Calculated properties

| compound | symmetry | method | remark | result |
|---|---|---|---|---|
| LiInTe₂ (lithium indium ditelluride) | P3m1, #156 | TASK | - | hole mass (harmonic mean over directions) 0.441 m_e |
| Mg₂AlGa₃O₈ | Cm, #8 | WC | doubtful | hole mass (harmonic mean over directions) 1.666 m_e |
| SnPbHf₂O₆ | R3m, #160 | GGA-PBEsol | doubtful | hole mass (harmonic mean over directions) 0.913 m_e |
| CaMgTl2Br6 | R-3 | DFT-LDA | - | hole mass (harmonic mean over directions) 3.755 m_e |
| CsTiO₆Cl | P312, #149 | GGA-PBEsol | doubtful | hole mass (harmonic mean over directions) 2.938 m_e |
| Ba₂TiOS₃ | Immm, #71 | MS-PBEl | - | hole mass (harmonic mean over directions) 0.664 m_e |
| BeHg₃S₄ | I4̄2m, #121 | WC | - | hole mass (harmonic mean over directions) 0.140 m_e |
| YSbO2F2 | P-4m2 | mBJ | - | hole mass (harmonic mean over directions) 1.394 m_e; median energy of the optical transitions 7.630 eV |
| ZnIn₂S₂Se₂ | P1, #1 | PBEsol+D3 | - | hole mass (harmonic mean over directions) 0.271 m_e |
| TiMnRhSi | F4̄3m, #216 | SCAN | - | hole mass (harmonic mean over directions) 0.427 m_e |
| Cd4SSe2Te | Pmm2 | optB86b-vdW | - | hole mass (harmonic mean over directions) 0.137 m_e |
| CsInCl₂ | R3̄m, #166 | mBEEF | doubtful | hole mass (harmonic mean over directions) 2.258 m_e |